Relaxed structures from a DFT study of P substituting for Co at the coincidence interface of B20 CoSi(001) with Ta-terminated WC-type TaN(0001)

They can include metastable forms and reference structures, such as a clean host or a free molecule. Learned potentials proposed many of the starting structures, and made any amorphous part.

A periodic cell (Co79N63PSi80Ta84), relaxed in r2SCAN with the first 74 atoms held:
307
Lattice="8.7644 0 0 -4.3822 17.5288 0 -0.3116 -1.0505 22.454" pbc="T T T"
Co 3.882 3.992 0.503
Co -0.502 4.121 0.508
Co 3.947 8.681 0.545
Co -0.561 8.758 0.528
Si 7.466 1.862 0.631
Si 3.067 6.29 0.577
Si -1.336 6.476 0.585
Si 2.982 1.716 0.663
Si 3.086 10.933 0.671
Si -1.466 11.014 0.71
Co -0.606 13.179 0.732
Co -0.593 17.106 0.742
Co 4.016 17.264 0.721
Co 4.055 13.082 0.756
Si 3.081 15.164 0.82
Si 1.692 13.062 0.906
Si -1.637 15.138 0.925
Si 1.684 17.248 0.906
Si 1.688 8.6 0.998
Si 1.69 4.043 1.128
Si 6.053 4.155 1.085
Co 0.833 6.434 1.306
Co 5.19 6.435 1.349
Si 6.054 8.641 1.275
Co 0.816 10.894 1.315
Co 5.2 1.917 1.366
Co 0.803 1.946 1.489
Co 0.853 15.151 1.524
Si -2.711 17.23 1.525
Co 5.17 10.843 1.577
Si -2.705 12.961 1.594
Co -3.662 15.147 1.78
N -0.018 4.941 19.437
N -0.019 -0.039 19.543
N 2.909 -0.026 19.532
N 5.828 0.007 19.532
N 7.292 2.448 19.5
N 1.429 2.474 19.473
N 4.379 2.505 19.486
N 2.913 4.954 19.464
N 5.825 4.983 19.461
N -1.473 7.415 19.494
N 1.437 7.44 19.463
N 4.38 7.473 19.518
N 0.001 9.927 19.483
N 2.921 9.933 19.542
N -2.922 9.959 19.544
N -1.463 12.439 19.6
N 1.44 12.474 19.552
N 4.381 12.469 19.633
N -2.93 14.991 19.624
N 0.008 15.025 19.561
N 2.909 14.967 19.618
Ta -1.467 4.138 20.834
Ta 2.89 1.722 20.862
Ta 2.886 6.648 20.875
Ta -1.422 9.074 20.869
Ta 4.372 -0.806 21.004
Ta 7.263 -0.847 20.96
Ta 0.023 1.628 21.005
Ta 5.803 1.726 21.044
Ta 1.437 4.118 21.017
Ta 4.364 4.226 20.956
Ta 0.008 6.552 20.969
Ta 5.821 6.644 21.05
Ta 1.441 9.048 21.025
Ta 4.381 9.159 21.033
Ta 0.008 11.543 21.02
Ta 2.894 11.606 20.99
Ta -1.439 14.159 20.99
Ta 1.46 -0.855 21.132
Ta 1.414 14.095 21.057
Ta -2.907 11.592 21.153
Ta 4.412 14.145 21.185
Co -1.394 5.434 2.608
Co 3.001 5.398 2.637
Co 7.347 0.992 2.729
Si 3.895 3.237 2.72
Si -0.526 3.275 2.724
Si -0.486 7.735 2.699
Si 3.862 7.711 2.71
Co 2.95 9.846 2.701
Co -1.384 9.895 2.741
Co 3.029 1.006 2.813
Si -0.464 12.106 2.867
Si 3.825 12.082 2.913
Co 2.942 14.161 2.883
Si -0.48 16.388 2.942
Co -1.382 14.208 2.979
Si 3.801 16.437 2.968
Si 0.86 5.486 3.443
Si 5.251 5.481 3.46
Si 0.846 9.902 3.523
Si 5.253 1.046 3.57
Si 0.836 1.071 3.628
Co 1.751 3.216 3.58
Co 6.122 3.209 3.565
Co 1.73 7.652 3.564
Co 6.125 7.657 3.559
Si 5.23 9.885 3.622
Si 0.852 14.222 3.709
Co -2.649 12.01 3.784
Co 1.712 12.002 3.782
Si -3.552 14.23 3.821
Co 1.719 16.346 3.806
Co -2.65 16.364 3.822
Co -0.458 4.174 4.813
Co 3.953 4.159 4.816
Si -1.325 6.321 4.845
Si 3.053 6.312 4.841
Co 3.91 8.549 4.877
Co -0.466 8.57 4.864
Co 3.942 -0.229 5.036
Co 8.286 -0.224 5.047
Si 3.055 1.91 4.956
Si 7.429 1.92 4.963
Si -1.324 10.693 5.043
Si 3.033 10.674 5.039
Co -0.463 12.912 5.085
Co 3.9 12.901 5.083
Si 3.028 15.047 5.147
Si -1.335 15.059 5.157
Si 1.687 4.124 5.651
Si 6.092 4.106 5.682
Co 0.794 6.365 5.709
Co 5.208 6.368 5.703
Si 1.673 8.502 5.731
Si 6.071 8.512 5.737
Co 5.228 1.949 5.803
Co 0.804 1.97 5.798
Si 1.653 -0.273 5.891
Co 0.79 10.716 5.911
Co 5.172 10.73 5.917
Si 1.67 12.848 5.941
Si 1.688 17.237 5.904
Si -2.71 12.856 5.953
Co -3.596 15.109 6.02
Co 0.805 15.092 6
Co 3.021 5.433 6.938
Si 3.908 3.29 7.004
Co -1.348 5.439 6.991
Co 2.996 1.056 7.103
Si -0.459 3.337 7.131
Si -0.502 7.676 7.115
Si 3.873 7.665 7.086
Co 7.408 1.077 7.162
Co -1.396 9.786 7.159
Co 2.971 9.775 7.153
Si -0.52 12.016 7.33
Si 3.859 12.012 7.346
Co -1.412 14.181 7.294
Co 2.979 14.17 7.285
Si -0.514 16.428 7.284
Si 3.861 16.441 7.353
Si 0.832 5.384 7.804
Si 5.308 5.484 7.783
Co 1.779 3.278 7.859
Co 1.696 7.567 7.937
Co 6.103 7.617 7.941
Si 5.248 1.125 7.952
Si 0.825 1.17 7.998
Co 6.197 3.242 7.975
Si 0.831 9.795 8.029
Si 5.241 9.83 8.032
Si 0.853 14.231 8.139
Co -2.669 16.448 8.143
Co 1.718 11.929 8.165
Co -2.652 11.96 8.197
Si -3.562 14.253 8.155
Co 1.749 16.385 8.17
Co 4.055 4.193 9.031
Si 3.074 6.281 9.196
Co 3.918 -0.113 9.333
Si 3.05 2.007 9.268
Si -1.333 6.305 9.272
Co 3.913 8.481 9.276
Co -0.48 8.464 9.373
Co 8.286 -0.14 9.531
Si 7.383 1.938 9.522
Co -0.486 12.947 9.483
Co 3.874 12.93 9.528
Si -1.356 15.173 9.598
Si 3.021 10.561 9.664
Si -1.347 10.672 9.73
Si 3.009 15.094 9.848
Si 2.162 4.206 9.999
Co 0.847 6.084 9.965
Co 5.138 6.285 10.019
Co 5.106 2.137 10.085
Co 0.856 2.326 10.077
Si 6.062 4.224 10.078
Si 1.729 8.252 10.109
Si 6.003 -0.084 10.211
Si 1.759 0.033 10.161
Si 6.035 8.352 10.151
Si -2.721 12.968 10.248
Co 0.83 10.498 10.293
Co 5.213 10.61 10.296
Si 1.635 12.785 10.252
Co 0.755 15.195 10.311
Co -3.509 15.253 10.324
P -0.261 4.226 10.412
Ta 2.876 1.598 12.144
Ta 4.32 4.159 12.118
Ta 2.886 6.662 12.12
Ta -0.044 6.697 12.238
Ta 4.338 9.15 12.243
Ta -1.447 9.224 12.228
Ta -1.458 14.178 12.245
Ta -0.062 1.548 12.259
Ta 5.834 1.604 12.319
Ta 1.381 4.125 12.337
Ta 5.846 6.658 12.3
Ta 2.929 11.642 12.258
Ta -0.001 11.749 12.307
Ta 4.358 14.082 12.328
Ta 2.928 16.574 12.284
Ta -0.015 16.691 12.282
Ta 7.218 4.06 12.439
Ta 1.471 9.239 12.392
Ta -2.937 11.662 12.442
Ta 1.477 14.176 12.418
Ta -2.986 16.613 12.435
N 1.419 2.423 13.71
N 4.343 2.457 13.681
N 2.895 4.977 13.667
N 5.779 4.975 13.735
N -1.478 7.519 13.735
N 1.431 7.476 13.712
N 4.368 7.479 13.72
N -0.028 -0.075 13.818
N 5.819 -0.079 13.769
N 2.894 -0.047 13.758
N 7.285 2.429 13.815
N -0.057 4.996 13.759
N -0.02 10.022 13.771
N 2.93 9.991 13.785
N 5.829 9.966 13.766
N -1.467 12.507 13.813
N 1.45 12.475 13.809
N 4.382 12.465 13.848
N -2.934 14.942 13.803
N -0.019 14.996 13.781
N 2.927 14.96 13.838
Ta 2.896 1.624 15.145
Ta 4.346 4.129 15.125
Ta 2.899 6.64 15.125
Ta -0.023 1.613 15.196
Ta 5.813 1.616 15.191
Ta 1.433 4.13 15.156
Ta 7.274 4.13 15.203
Ta -0.023 6.649 15.158
Ta 5.817 6.644 15.165
Ta 1.448 9.146 15.204
Ta 4.37 9.14 15.19
Ta -1.473 9.15 15.181
Ta 2.914 11.647 15.23
Ta -0.011 11.655 15.227
Ta -1.47 14.15 15.232
Ta -2.936 16.64 15.245
Ta -0.02 16.649 15.206
Ta 2.903 16.641 15.226
Ta -2.928 11.646 15.261
Ta 1.449 14.145 15.256
Ta 4.373 14.14 15.263
N 2.904 -0.045 16.65
N 7.281 2.446 16.633
N 1.44 2.459 16.611
N 4.357 2.464 16.602
N -0.013 4.968 16.604
N 2.9 4.966 16.582
N 5.808 4.971 16.602
N -1.48 7.467 16.612
N 1.446 7.466 16.605
N 4.364 7.47 16.611
N -0.01 9.975 16.645
N -0.017 -0.053 16.672
N 5.824 -0.046 16.657
N 2.915 9.974 16.656
N 5.828 9.971 16.66
N -1.471 12.481 16.695
N 1.453 12.476 16.686
N 4.374 12.477 16.71
N -2.933 14.974 16.707
N -0.015 14.983 16.684
N 2.914 14.974 16.703
Ta 2.904 1.631 18.048
Ta -1.483 4.128 18.037
Ta 1.444 4.131 18.049
Ta 4.363 4.138 18.038
Ta -0.015 6.626 18.047
Ta 2.908 6.63 18.033
Ta -0.019 1.621 18.083
Ta 5.823 1.632 18.084
Ta 5.823 6.635 18.067
Ta -1.474 9.128 18.066
Ta 1.454 9.131 18.085
Ta 4.374 9.136 18.1
Ta -0.008 11.636 18.118
Ta 2.916 11.637 18.13
Ta -1.468 14.146 18.147
Ta 1.451 14.147 18.145
Ta 2.907 16.65 18.119
Ta -2.936 16.65 18.145
Ta -0.014 16.663 18.109
Ta -2.93 11.64 18.162
Ta 4.374 14.143 18.186

A periodic cell (Co79N63PSi80Ta84), relaxed in r2SCAN with the first 74 atoms held:
307
Lattice="8.7644 0 0 -4.3822 17.5288 0 -0.3116 -1.0505 22.454" pbc="T T T"
Co 3.882 3.992 0.503
Co -0.502 4.121 0.508
Co 3.947 8.681 0.545
Co -0.561 8.758 0.528
Si 7.466 1.862 0.631
Si 3.067 6.29 0.577
Si -1.336 6.476 0.585
Si 2.982 1.716 0.663
Si 3.086 10.933 0.671
Si -1.466 11.014 0.71
Co -0.606 13.179 0.732
Co -0.593 17.106 0.742
Co 4.016 17.264 0.721
Co 4.055 13.082 0.756
Si 3.081 15.164 0.82
Si 1.692 13.062 0.906
Si -1.637 15.138 0.925
Si 1.684 17.248 0.906
Si 1.688 8.6 0.998
Si 1.69 4.043 1.128
Si 6.053 4.155 1.085
Co 0.833 6.434 1.306
Co 5.19 6.435 1.349
Si 6.054 8.641 1.275
Co 0.816 10.894 1.315
Co 5.2 1.917 1.366
Co 0.803 1.946 1.489
Co 0.853 15.151 1.524
Si -2.711 17.23 1.525
Co 5.17 10.843 1.577
Si -2.705 12.961 1.594
Co -3.662 15.147 1.78
N -0.018 4.941 19.437
N -0.019 -0.039 19.543
N 2.909 -0.026 19.532
N 5.828 0.007 19.532
N 7.292 2.448 19.5
N 1.429 2.474 19.473
N 4.379 2.505 19.486
N 2.913 4.954 19.464
N 5.825 4.983 19.461
N -1.473 7.415 19.494
N 1.437 7.44 19.463
N 4.38 7.473 19.518
N 0.001 9.927 19.483
N 2.921 9.933 19.542
N -2.922 9.959 19.544
N -1.463 12.439 19.6
N 1.44 12.474 19.552
N 4.381 12.469 19.633
N -2.93 14.991 19.624
N 0.008 15.025 19.561
N 2.909 14.967 19.618
Ta -1.467 4.138 20.834
Ta 2.89 1.722 20.862
Ta 2.886 6.648 20.875
Ta -1.422 9.074 20.869
Ta 4.372 -0.806 21.004
Ta 7.263 -0.847 20.96
Ta 0.023 1.628 21.005
Ta 5.803 1.726 21.044
Ta 1.437 4.118 21.017
Ta 4.364 4.226 20.956
Ta 0.008 6.552 20.969
Ta 5.821 6.644 21.05
Ta 1.441 9.048 21.025
Ta 4.381 9.159 21.033
Ta 0.008 11.543 21.02
Ta 2.894 11.606 20.99
Ta -1.439 14.159 20.99
Ta 1.46 -0.855 21.132
Ta 1.414 14.095 21.057
Ta -2.907 11.592 21.153
Ta 4.412 14.145 21.185
Co -1.412 5.437 2.612
Co 2.983 5.4 2.642
Co 7.329 0.992 2.727
Si 3.875 3.239 2.724
Si -0.544 3.275 2.726
Si -0.505 7.731 2.704
Si 3.846 7.707 2.714
Co 2.934 9.843 2.702
Co -1.402 9.893 2.745
Co 3.012 1.01 2.814
Si -0.481 12.102 2.867
Si 3.811 12.079 2.909
Co 2.926 14.16 2.879
Si -0.498 16.386 2.937
Co -1.4 14.208 2.979
Si 3.784 16.434 2.959
Si 0.837 5.484 3.449
Si 5.226 5.481 3.47
Si 0.824 9.9 3.526
Si 5.232 1.049 3.572
Si 0.815 1.074 3.629
Co 1.725 3.222 3.589
Co 6.098 3.216 3.566
Co 1.71 7.654 3.566
Co 6.102 7.653 3.568
Si 5.21 9.881 3.624
Si 0.833 14.219 3.707
Co -2.671 12.008 3.784
Co 1.692 12.002 3.776
Si -3.574 14.229 3.82
Co 1.698 16.345 3.793
Co -2.672 16.364 3.819
Co -0.49 4.171 4.823
Co 3.905 4.165 4.828
Si -1.358 6.321 4.857
Si 3.017 6.312 4.856
Co -0.501 8.567 4.871
Co 3.884 8.551 4.882
Co 3.91 -0.231 5.024
Co 8.259 -0.226 5.03
Si 3.02 1.911 4.952
Si 7.393 1.916 4.95
Si -1.358 10.689 5.046
Si 3.003 10.675 5.037
Co -0.495 12.913 5.08
Co 3.869 12.901 5.078
Si 2.999 15.048 5.141
Si -1.367 15.059 5.155
Si 1.637 4.122 5.678
Si 6.042 4.108 5.685
Co 0.763 6.379 5.699
Co 5.159 6.38 5.725
Si 1.633 8.511 5.723
Co 0.763 1.974 5.81
Co 5.18 1.953 5.808
Si 6.034 8.505 5.761
Si 1.61 -0.277 5.887
Co 0.754 10.725 5.908
Co 5.132 10.732 5.925
Si -2.745 12.857 5.949
Si 1.637 12.851 5.938
Si 1.646 17.233 5.888
Co -3.632 15.111 6.014
Co 0.775 15.091 5.994
Si 3.839 3.292 7.01
Co -1.424 5.445 6.965
Co 2.939 5.443 6.984
Co 2.956 1.041 7.078
Co 7.344 1.064 7.111
Si -0.553 3.296 7.122
Si 3.828 7.664 7.112
Co 2.919 9.776 7.15
Si -0.57 7.644 7.171
Co -1.453 9.787 7.158
Si -0.568 12.021 7.328
Si 3.809 12.018 7.345
Co -1.453 14.184 7.288
Co 2.937 14.179 7.28
Si -0.549 16.422 7.272
Si 3.821 16.456 7.356
Si 0.773 5.467 7.794
Si 5.266 5.534 7.82
Co 1.697 3.304 7.913
Co 1.635 7.592 7.928
Si 5.237 1.126 7.975
Si 0.751 1.172 8.001
Co 6.12 3.22 7.956
Co 6.076 7.603 8.022
Si 0.764 9.804 8.018
Si 5.186 9.831 8.037
Si 0.812 14.237 8.136
Si -3.606 14.264 8.149
Co -2.71 16.443 8.137
Co 1.664 11.936 8.166
Co -2.703 11.971 8.193
Co 1.714 16.393 8.174
Co 4.007 4.222 9.004
Si 3.004 1.876 9.16
Co -0.61 4.313 9.219
Si 2.872 6.207 9.245
Co 3.887 -0.149 9.329
Co 3.803 8.507 9.272
Co -0.593 8.504 9.382
Co 8.211 -0.066 9.513
Co -0.535 12.959 9.484
Co 3.823 12.953 9.514
Si -1.395 15.175 9.6
Si 2.94 10.575 9.671
Si -1.419 10.719 9.749
Si 2.97 15.119 9.841
Si 7.356 2.132 9.906
Si -1.457 6.397 9.872
Si 5.989 4.292 10.015
Co 0.902 2.21 10.108
Co 4.99 2.161 10.107
Co 4.936 6.366 10.081
Si 1.591 8.28 10.056
Si 5.902 8.447 10.15
Si 5.97 -0.056 10.202
Si 1.69 0.023 10.17
Si 1.592 12.801 10.25
Si -2.779 12.992 10.247
Si 2.43 3.812 10.289
Co 0.752 10.513 10.29
Co 5.131 10.664 10.285
Co 0.72 15.191 10.312
Co -3.554 15.286 10.326
P 0.775 5.398 10.434
Ta 2.898 1.584 12.154
Ta 7.364 4.069 12.226
Ta 4.395 4.158 12.16
Ta 2.929 6.67 12.163
Ta -1.425 9.263 12.204
Ta -1.455 14.173 12.242
Ta -0.022 1.51 12.274
Ta 5.853 1.597 12.318
Ta 5.908 6.65 12.284
Ta 0.011 6.738 12.257
Ta 4.349 9.163 12.26
Ta 2.928 11.646 12.255
Ta 0.005 11.755 12.321
Ta 4.356 14.084 12.334
Ta 2.936 16.572 12.275
Ta -0.007 16.681 12.284
Ta 1.437 4.117 12.43
Ta 1.492 9.228 12.376
Ta -2.932 11.667 12.442
Ta 1.486 14.178 12.419
Ta -2.96 16.588 12.451
N 1.452 2.406 13.731
N 4.374 2.456 13.681
N 7.319 2.454 13.744
N 2.941 4.983 13.707
N 5.859 4.953 13.68
N -1.457 7.52 13.719
N 1.471 7.496 13.741
N 4.383 7.467 13.701
N -0.01 -0.089 13.827
N 2.912 -0.05 13.768
N 5.835 -0.077 13.768
N -0.014 5.005 13.752
N -0.003 10.025 13.765
N 2.943 9.996 13.784
N 5.845 9.969 13.764
N -1.46 12.508 13.818
N 1.458 12.478 13.814
N 4.387 12.463 13.848
N -2.928 14.932 13.819
N -0.011 14.994 13.782
N 2.937 14.961 13.84
Ta 4.384 4.129 15.124
Ta 7.303 4.132 15.147
Ta 2.928 6.641 15.14
Ta -0.007 1.613 15.19
Ta 2.92 1.621 15.153
Ta 5.838 1.62 15.178
Ta 1.46 4.13 15.185
Ta 5.845 6.638 15.151
Ta 0.001 6.652 15.163
Ta 1.463 9.149 15.204
Ta 4.387 9.139 15.188
Ta -1.459 9.151 15.175
Ta 2.922 11.647 15.231
Ta -0.002 11.655 15.23
Ta -1.461 14.149 15.236
Ta -0.006 16.65 15.208
Ta 2.914 16.641 15.226
Ta -2.919 11.645 15.261
Ta 1.458 14.146 15.258
Ta 4.381 14.137 15.267
Ta -2.924 16.637 15.253
N 1.454 2.455 16.614
N 4.377 2.464 16.6
N 7.296 2.454 16.615
N -0.006 4.966 16.598
N 2.923 4.967 16.591
N 5.835 4.968 16.586
N -1.467 7.467 16.607
N 1.459 7.469 16.609
N 4.382 7.469 16.61
N -0.002 9.974 16.644
N -0.008 -0.053 16.671
N 2.916 -0.045 16.653
N 5.835 -0.044 16.654
N 2.926 9.973 16.656
N 5.839 9.97 16.658
N -1.465 12.48 16.697
N 1.46 12.476 16.688
N 4.38 12.476 16.712
N -2.927 14.972 16.711
N -0.008 14.983 16.686
N 2.921 14.975 16.704
Ta 2.912 1.631 18.05
Ta -1.475 4.128 18.025
Ta 4.375 4.138 18.038
Ta -0.009 6.625 18.047
Ta 2.917 6.631 18.037
Ta -0.013 1.622 18.08
Ta 5.831 1.633 18.08
Ta 1.452 4.131 18.053
Ta 5.832 6.634 18.062
Ta -1.468 9.127 18.064
Ta 1.46 9.131 18.086
Ta 4.381 9.136 18.1
Ta -0.004 11.636 18.119
Ta 2.92 11.636 18.131
Ta -1.464 14.146 18.148
Ta 1.455 14.147 18.146
Ta -2.932 16.651 18.147
Ta -0.008 16.663 18.11
Ta 2.911 16.651 18.119
Ta -2.926 11.639 18.163
Ta 4.377 14.142 18.188

A periodic cell (Co79N63PSi80Ta84), relaxed in r2SCAN with the first 74 atoms held:
307
Lattice="8.7644 0 0 -4.3822 17.5288 0 -0.3116 -1.0505 22.454" pbc="T T T"
Co 3.882 3.992 0.503
Co -0.502 4.121 0.508
Co 3.947 8.681 0.545
Co -0.561 8.758 0.528
Si 7.466 1.862 0.631
Si 3.067 6.29 0.577
Si -1.336 6.476 0.585
Si 2.982 1.716 0.663
Si 3.086 10.933 0.671
Si -1.466 11.014 0.71
Co -0.606 13.179 0.732
Co -0.593 17.106 0.742
Co 4.016 17.264 0.721
Co 4.055 13.082 0.756
Si 3.081 15.164 0.82
Si 1.692 13.062 0.906
Si -1.637 15.138 0.925
Si 1.684 17.248 0.906
Si 1.688 8.6 0.998
Si 1.69 4.043 1.128
Si 6.053 4.155 1.085
Co 0.833 6.434 1.306
Co 5.19 6.435 1.349
Si 6.054 8.641 1.275
Co 0.816 10.894 1.315
Co 5.2 1.917 1.366
Co 0.803 1.946 1.489
Co 0.853 15.151 1.524
Si -2.711 17.23 1.525
Co 5.17 10.843 1.577
Si -2.705 12.961 1.594
Co -3.662 15.147 1.78
N -0.018 4.941 19.437
N -0.019 -0.039 19.543
N 2.909 -0.026 19.532
N 5.828 0.007 19.532
N 7.292 2.448 19.5
N 1.429 2.474 19.473
N 4.379 2.505 19.486
N 2.913 4.954 19.464
N 5.825 4.983 19.461
N -1.473 7.415 19.494
N 1.437 7.44 19.463
N 4.38 7.473 19.518
N 0.001 9.927 19.483
N 2.921 9.933 19.542
N -2.922 9.959 19.544
N -1.463 12.439 19.6
N 1.44 12.474 19.552
N 4.381 12.469 19.633
N -2.93 14.991 19.624
N 0.008 15.025 19.561
N 2.909 14.967 19.618
Ta -1.467 4.138 20.834
Ta 2.89 1.722 20.862
Ta 2.886 6.648 20.875
Ta -1.422 9.074 20.869
Ta 4.372 -0.806 21.004
Ta 7.263 -0.847 20.96
Ta 0.023 1.628 21.005
Ta 5.803 1.726 21.044
Ta 1.437 4.118 21.017
Ta 4.364 4.226 20.956
Ta 0.008 6.552 20.969
Ta 5.821 6.644 21.05
Ta 1.441 9.048 21.025
Ta 4.381 9.159 21.033
Ta 0.008 11.543 21.02
Ta 2.894 11.606 20.99
Ta -1.439 14.159 20.99
Ta 1.46 -0.855 21.132
Ta 1.414 14.095 21.057
Ta -2.907 11.592 21.153
Ta 4.412 14.145 21.185
Co -1.396 5.44 2.612
Co 2.997 5.401 2.64
Co 7.341 1.007 2.736
Si 3.889 3.246 2.732
Si -0.529 3.284 2.736
Si -0.488 7.736 2.69
Si 3.864 7.717 2.701
Co -1.381 9.906 2.732
Co 2.956 9.858 2.698
Co 3.021 1.021 2.822
Si -0.46 12.129 2.856
Si 3.83 12.102 2.905
Co 2.941 14.181 2.887
Si -0.481 16.409 2.946
Co -1.385 14.229 2.979
Si 3.801 16.454 2.967
Si 0.853 5.492 3.45
Si 5.248 5.486 3.464
Si 0.853 9.925 3.506
Si 0.832 1.098 3.64
Si 5.245 1.076 3.586
Co 1.739 3.235 3.599
Co 6.115 3.231 3.581
Co 1.736 7.66 3.55
Co 6.126 7.659 3.554
Si 5.243 9.906 3.614
Si 0.852 14.256 3.709
Co -2.65 12.044 3.772
Co 1.713 12.037 3.766
Si -3.551 14.263 3.824
Co -2.655 16.396 3.829
Co 1.714 16.381 3.807
Co -0.476 4.194 4.843
Co 3.944 4.181 4.838
Si 3.051 6.328 4.837
Co -0.447 8.582 4.828
Si -1.323 6.34 4.868
Co 3.922 8.573 4.853
Co 3.925 -0.19 5.045
Co 8.284 -0.188 5.044
Si 3.042 1.943 4.978
Si 7.415 1.947 4.974
Si -1.303 10.729 4.985
Si 3.043 10.709 5.009
Co 3.9 12.936 5.071
Co -0.462 12.951 5.07
Si 3.024 15.088 5.144
Si -1.339 15.1 5.159
Si 6.085 4.143 5.714
Si 1.659 4.155 5.68
Co 0.802 6.389 5.699
Co 5.21 6.389 5.705
Si 1.687 8.54 5.693
Si 6.082 8.526 5.718
Co 0.783 2.016 5.835
Co 5.206 1.998 5.831
Si 1.647 -0.224 5.907
Si 6.051 -0.244 5.904
Co 0.797 10.768 5.874
Co 5.189 10.784 5.887
Si -2.7 12.905 5.939
Si 1.666 12.893 5.927
Co 0.796 15.144 5.999
Co -3.604 15.161 6.017
Co 2.994 5.468 6.949
Co -1.358 5.492 7.037
Si 3.911 7.716 7.029
Co -1.361 9.815 7.029
Co 2.969 1.117 7.147
Co 7.369 1.113 7.146
Si 3.875 3.326 7.054
Si -0.463 7.743 7.109
Co 2.983 9.839 7.101
Si -0.522 3.346 7.177
Si -0.52 12.054 7.331
Si 3.857 12.059 7.31
Co -1.415 14.232 7.289
Co 2.966 14.218 7.274
Si -0.526 16.489 7.301
Si 3.85 16.506 7.368
Si 5.266 5.539 7.804
Co 1.707 3.346 7.912
Si 0.827 5.546 7.858
Co 1.759 7.662 7.88
Si 0.79 1.216 8.036
Si 5.251 1.193 8.007
Co 6.151 3.29 8.008
Co 6.189 7.633 8.002
Si 0.782 9.774 7.985
Si 5.374 9.903 7.98
Si -3.567 14.315 8.135
Si 0.846 14.289 8.127
Co -2.627 12.034 8.207
Co 1.682 11.965 8.15
Co 1.738 16.449 8.179
Co -2.683 16.498 8.16
Co 3.966 4.267 9.075
Si 3.051 6.335 9.144
Co 4.025 8.596 9.118
Si 3.023 2.093 9.338
Co 3.896 -0.049 9.359
Co -0.483 4.287 9.38
Co 8.247 -0.011 9.544
Si -1.41 6.314 9.511
Si 3.051 10.671 9.529
Co 3.855 12.986 9.469
Co -0.507 13.094 9.52
Si -1.375 15.274 9.643
Si 2.987 15.157 9.816
Si 7.388 2.161 9.932
Si 1.929 4.333 9.945
Co 0.911 6.448 10.034
Co 5.031 6.424 10.049
Co 5.058 2.222 10.146
Si 6.001 4.336 10.067
Si 2.122 8.412 10.086
Si 6.01 8.44 10.145
Si -1.382 11.094 10.086
Si 5.991 -0.023 10.213
Si 1.717 0.102 10.184
Co 0.92 2.298 10.162
Co 0.771 10.376 10.215
Co 5.238 10.615 10.247
Si 1.639 12.815 10.228
Si -2.815 13.088 10.255
Co 0.759 15.228 10.32
Co -3.557 15.31 10.327
P -0.236 8.366 10.389
Ta 4.336 4.144 12.133
Ta 2.902 1.583 12.167
Ta 2.879 6.569 12.153
Ta 4.295 9.106 12.212
Ta 2.917 11.599 12.237
Ta -1.441 14.165 12.239
Ta -0.022 1.5 12.279
Ta 5.843 1.576 12.341
Ta 7.313 4.022 12.275
Ta 1.369 4.111 12.309
Ta -0.079 6.57 12.323
Ta 5.861 6.593 12.289
Ta -1.491 9.236 12.308
Ta 0.026 11.736 12.329
Ta 4.349 14.065 12.336
Ta 2.928 16.556 12.277
Ta -0.006 16.671 12.289
Ta 1.437 9.165 12.406
Ta -2.951 11.658 12.435
Ta 1.485 14.161 12.414
Ta -2.961 16.582 12.441
N 1.441 2.404 13.711
N 4.356 2.437 13.687
N 2.894 4.947 13.681
N 5.817 4.92 13.697
N 1.42 7.441 13.733
N 4.364 7.446 13.699
N -1.48 7.493 13.748
N -0.011 -0.108 13.826
N 2.905 -0.068 13.772
N 5.828 -0.097 13.778
N 7.298 2.417 13.774
N -0.045 4.95 13.773
N -0.03 10.005 13.79
N 2.912 9.955 13.76
N 5.794 9.954 13.773
N 4.371 12.448 13.843
N -1.468 12.485 13.8
N 1.459 12.456 13.815
N -2.933 14.918 13.81
N 2.928 14.943 13.837
N -0.013 14.976 13.785
Ta 4.359 4.109 15.12
Ta 2.902 6.617 15.131
Ta -0.015 1.597 15.192
Ta 2.906 1.607 15.15
Ta 5.824 1.6 15.189
Ta 1.44 4.106 15.156
Ta 7.278 4.104 15.165
Ta -0.025 6.624 15.18
Ta 5.818 6.618 15.158
Ta -1.484 9.133 15.196
Ta 1.442 9.125 15.209
Ta 4.362 9.118 15.182
Ta -0.013 11.64 15.233
Ta 2.91 11.628 15.225
Ta -1.468 14.133 15.233
Ta -0.014 16.634 15.212
Ta 2.909 16.626 15.227
Ta -2.935 11.631 15.258
Ta 1.452 14.13 15.258
Ta 4.374 14.123 15.264
Ta -2.93 16.622 15.251
N 1.445 2.446 16.611
N 7.287 2.438 16.623
N 4.365 2.453 16.602
N -0.014 4.946 16.603
N 2.904 4.95 16.583
N 5.817 4.953 16.592
N -1.485 7.452 16.617
N 1.446 7.452 16.611
N 4.365 7.456 16.608
N -0.013 9.962 16.648
N -0.013 -0.065 16.672
N 2.909 -0.056 16.654
N 5.83 -0.057 16.658
N 2.912 9.959 16.652
N 5.821 9.959 16.659
N -1.474 12.469 16.694
N 1.454 12.464 16.686
N 4.371 12.464 16.708
N -2.932 14.961 16.708
N -0.013 14.972 16.685
N 2.916 14.963 16.703
Ta 2.907 1.625 18.049
Ta -1.481 4.12 18.03
Ta 1.446 4.124 18.049
Ta 4.366 4.131 18.037
Ta 2.908 6.622 18.034
Ta -0.017 1.615 18.081
Ta 5.826 1.627 18.083
Ta -0.016 6.617 18.051
Ta 5.823 6.627 18.065
Ta -1.476 9.12 18.069
Ta 1.453 9.124 18.088
Ta 4.372 9.129 18.099
Ta -0.009 11.63 18.12
Ta 2.915 11.63 18.129
Ta -1.468 14.139 18.148
Ta 1.452 14.141 18.146
Ta -2.934 16.644 18.147
Ta 2.909 16.644 18.119
Ta -0.011 16.657 18.111
Ta -2.932 11.634 18.162
Ta 4.374 14.136 18.187
